{"compound": "O vacancy binding two H atoms in amorphous In-Ga-O (In:Ga = 1:1)", "method": "HSE06 (relaxed in HSE06)", "remark": "a learned potential made the glass; not checked against measurements; a larger cell would probably lower r2SCAN's barrier at some sites", "standard deviation across sites of the lowest single-step barrier for H2 formation from two metal-bound H atoms in charge state 0 [eV]": 0.16}
{"compound": "the gas-phase dissociative electron attachment e⁻ + Co(CO)(NO)(OH2) → Co(NO)(OH2)⁻ (as loosely held pieces) + CO", "method": "B2GP-PLYP-D3(BJ)//ωB97X-D3(BJ)", "remark": "not checked against measurements", "thermochemical onset at 0 K [eV]": 0.99}
{"compound": "Si dangling bond back-bonded to two Si and one O near the SiO2/Si(001) interface", "system": "1.2 Å into the Si from interface 1, total charge 0, reaction: Si-H + HF → Si-F + H2", "method": "RPBE", "remark": "one path at one site in one model; the reactants have a lower arrangement; not checked against measurements", "E_IS − [E(neutral passivated site) + E(HF, gas)] [eV]": 0.58}
{"compound": "Ge-Si bond breaking by F⁻(aq) in SiGe modeled as a Ge(SiH3)(OH)2-SiH3 cluster", "system": "extra explicit waters: 2, etchant: 1 M, mechanism: associative", "method": "ωB97M-V/SMD//B3LYP-D4", "remark": "this method missed its lab check; ωB97M-V's barriers for Ge and SiGe are far above those from measured etch rates", "ΔG‡ at 25 °C (maximum rise in G from the reactants or any prior minimum) [kJ/mol]": 107.5, "log10 of the pseudo-first-order Eyring rate constant per bond in s⁻¹ at 25 °C and 1 mol/L etchant": -6.0, "dilute-limit log k at 25 °C (k = second-order Eyring rate constant per bond in M⁻¹ s⁻¹)": -6.0}
{"compound": "gas-phase dissociation PtMe(cod)⁻ (rearranged) → PtMe⁻ + cod", "system": "cod: 1,5-cyclooctadiene", "method": "ωB97M-V//ωB97X-D3(BJ)", "remark": "not checked against measurements", "dissociation energy (T = 0 K) [eV]": 2.00}
{"compound": "hydroxylated m-HfO2(-111) with 2.3 terminal and 2.3 bridging OH groups per nm²", "system": "reaction O-H* + O-Hf(C5H5)(NMe2)2* → (O)2Hf(C5H5)(NMe2)* + HNMe2 (later ligand exchange; following O-H* + HfCp(NMe2)3 → O-Hf(C5H5)(NMe2)2* + HNMe2; the grafted Hf is bonded to two O of the surface), 1.31 nm² surface cell", "method": "transition-state theory on ωB97M-V//r2SCAN+rVV10", "remark": "r2SCAN+rVV10 missed its lab check on barriers; a higher saddle may lie on the way", "log10[k(100 °C)/s⁻¹]": 0.5, "log10[k(200 °C)/s⁻¹]": 3.2, "log10[k(300 °C)/s⁻¹]": 5.1, "log10[k(400 °C)/s⁻¹]": 6.3}
{"compound": "amorphous SiCN:H with a hydrogen content of 39 at.% (simulation cell Si36N22C28H54)", "system": "reaction Si-N + H2O → Si-OH + H-N of one molecule with one Si-N bond, at one 1.79 Å bond picked for a low product, with the attacked Si bonded to 4 N, and the leaving N to 3 Si at angles of 112° and 127° to the bond, in the product", "method": "r2SCAN+rVV10", "remark": "the glass is a bond-switching model", "attacked-Si Bader charge [e]": 3.15, "Bader effective charge of the departing N atom [e]": -2.05, "partial charge (Bader) on the molecule's O [e]": -1.44, "Bader charge of the transferred hydrogen [e]": 0.48}
{"compound": "lone Rh adatom on an Zr-doped Rh(111) surface (1/4 of top-layer sites substituted)", "method": "PBEsol", "remark": "not checked against measurements; the added element's arrangement is assumed", "ΔE_hop, easy direction [eV]": 0.419}
{"compound": "disordered RuO2 on Ru(0001) with an OH density of 3.8 nm⁻² (ruthenium native-oxide model)", "system": "reaction Ru(tmm)(CO)3 → Ru(tmm)(CO)2* + CO (Ru(tmm)(CO)3 = tricarbonyl(trimethylenemethane)ruthenium), 1.57 nm² supercell", "method": "rev-vdW-DF2//r2SCAN+rVV10", "remark": "r2SCAN+rVV10 missed its lab check on barriers; includes a change of the surface's moments; its electronic state is in doubt; one patch of a glass that a learned potential made; other bonds change too; the adsorbed molecule has a nearly broken bond", "activation barrier from the adsorbed state [eV]": 1.18}
{"compound": "clean Cu(111)", "system": "reaction Hf(NMe2)4 → C8H23HfN4* + H* (by C-H scission; Hf(NMe2)4 = tetrakis(dimethylamido)hafnium) at a full inhibitor layer of iodoethane (bound by EtI → C2H5* + I*; 2.7 per nm²), 1.48 nm² supercell", "method": "r2SCAN+rVV10", "remark": "the inhibitors move aside, over an unknown barrier", "d(C–H) of the reacting pair at the TS [Å]": 1.83, "d(H–Cu) of the reacting pair at the TS [Å]": 1.74, "d(C–Cu) of the reacting pair at the TS [Å]": 3.05}
{"compound": "gas-phase reaction AlMe2(OSiH3) → AlMe2 + OSiH3", "method": "a collision-limit estimate on CCSD(T)//PBE0-D3(BJ)", "remark": "not checked against measurements", "log10 of an upper bound on the high-pressure rate constant in s⁻¹ at 200 °C": -46.9, "log10 of an upper bound on the high-pressure rate constant in s⁻¹ at 300 °C": -35.6, "log10 of an upper bound on the high-pressure rate constant in s⁻¹ at 400 °C": -27.7}
{"compound": "originally adsorbate-free amorphous InGaZnO4 following an uptake of 6.0 HBr per nm²", "system": "1.16 nm² surface cell", "method": "r2SCAN+rVV10", "remark": "a rebuilt layer, which a real surface needn't reach; one patch of a glass that a learned potential made", "⟨q_Bader⟩ before modification, surface O sites taking up 1 added H [e]": -1.25, "mean Bader charge of surface O bonded to 1 added H, after modification [e]": -1.28, "mean length of the intact back bonds to Ga, In, Zn before the modification (surface O bonded to 1 H of the added atoms) [Å]": 1.881, "mean length of the intact back bonds to Ga, In, Zn after the modification (surface O bonded to 1 H of the added atoms) [Å]": 1.959}